revTPSS gives a neutral Te vacancy (site 4 of 5) in Ge2Sb4S3Te5 (Cm) (42-atom cell, from the pure elements) (remark: doubtful: it includes the strain energy of another functional's geometry) a defect formation enthalpy ΔH$_{f}$ of 1.25 eV. r2SCAN+rVV10 gives ScGeTe3 (P21/m) an average layer-to-layer distance of 10.24 Å.